Computed values

## interstitial H at the (112)[1-10] symmetric tilt grain boundary in θ-CuAl2, one solute atom per 0.83 nm²
DFT (r2SCAN) results
remark: not checked against measurements
segregation energy at the most stable site, relative to an interstitial site in bulk CuAl₂ (negative = favourable): -0.12 eV